According to rev-vdW-DF2, the reaction of adsorbed CoCl₂ with adsorbed hydrogen to form adsorbed CoCl and adsorbed HCl on Co/Si-terminated CoSi(100) carrying 15.4 preadsorbed H atoms per nm² (cell cross-section 1.17 nm^2) (remark: this method missed its lab check on clean surfaces' barriers; the program warned about an electronic state; no saddle, and the path may rise further) has a height of the proposed path's energy maximum above the individually adsorbed products of 0.89 eV.